Calculated properties

Task: estimate the PET-OMat-S (machine-learned potential) result for a neutral Ga(N) center (next to 1 Al and 3 Ga) in GaAl₂N₃ [Cmc2₁, no. 36] (24-atom supercell, referenced to the pure elements).
Answer: E_form 7.96 eV